Task: estimate the DFT (PBE) result for a (100)-oriented surface of PdBa₂O₃ (space group Immm, no. 71) (9.7 Å thick layer).
Answer: ⟨d_NN⟩ 2.208 Å, slab thickness between the outermost nuclei 7.692 Å and shortest interatomic distance 2.067 Å

Task: estimate the optB88-vdW result for bcc Cr.
Answer: calculated electronic band gap 0.00 eV
When Cr (Im-3m) is measured, the band gap is 0 eV (bcc, a metal, no gap).

Task: estimate the TASK result for substitutional chlorine on the selenium site (Cl_{Se}) in PbMgSSe (space group R3m, no. 160) (x_Cl = 25%).
Answer: maximum spin magnetic moment on a single atom 0.069 Bohr magnetons

Task: estimate the DFT (PBE) result for ZnSnO3 (space group C2/m).
Answer: Hill-averaged shear modulus G_H 45.74 GPa and Young's modulus E in the Hill approximation 121.5 GPa

Task: estimate the BLYP result for the (11-20) surface of Pb4SnSe5 (space group R-3m) (4.3 Å film) (remark: doubtful: it includes the strain energy of another functional's geometry).
Answer: surface formation energy 0.03 J m⁻²

Q: What does HSE06 hybrid DFT give for a 2D form of As₂S₃ (space group P2₁/c, no. 14) (1-layer-thick film)?
A: The calculated smallest direct gap is 3.179 eV.
Measurements on bulk As2S3 (phase not stated) find a smallest direct gap of 2.9 eV (single crystal, optical absorption and reflectivity).

Q: What does WC give for a (111)-oriented surface of NaTl-type CdLi (15.5 Å thick layer)?
A: The density of states within about 0.2 eV of the Fermi energy is 0.365 states/eV per atom.

Q: What does DFT (PBEsol) give for Ga₆LaLi (space group P4/mmm, no. 123)?
A: The volume per atom is 18.6 Å^3/atom.

Task: estimate the DFT (PBEsol) result for a 2D form of Ti₃ZrSe₈.
Answer: ΔE_f -1.15 eV/atom

Task: estimate the r2SCAN meta-GGA result for a (101̄0)-oriented surface of ZrN (space group P6₃/mmc, no. 194) (5.5 Å thick layer).
Answer: density of states within about 0.2 eV of the Fermi energy 0.350 states/eV per atom

Q: What does HSE06@PBE give for a 2D form of GaInTe₂?
A: The calculated widest gap in the density of states around E_F is 1.928 eV and the calculated E_LUMO − E_HOMO is 1.928 eV.

Task: estimate the AM05 result for Sn₃C₂Ge (space group P6₃mc, no. 186).
Answer: density of states within about 0.4 eV of the Fermi energy 0.219 states/eV per atom

Task: estimate the PET-OMat-S (machine-learned potential) result for a neutral Te vacancy in PbSnSTe (space group R3m) (28-atom cell, from the pure elements).
Answer: formation enthalpy 1.70 eV

Task: estimate the vdW-DF2 result for TaNbS₂Se₂ (space group P3m1, no. 156) (remark: doubtful).
Answer: density of states within about 0.4 eV of the Fermi energy 0.673 states/eV per atom

Q: What does PET-OMAD-S (machine-learned potential) give for a neutral N interstitial in SrCd (space group Pm-3m) (32-atom cell, Sr-rich)?
A: The formation enthalpy is -0.17 eV.

Q: What does r²SCAN+D3(BJ) give for a 2D form of InTeI (space group P2₁/c, no. 14) (1-layer-thick film)?
A: The harmonic mean of the directional hole effective masses is 1.182 m₀.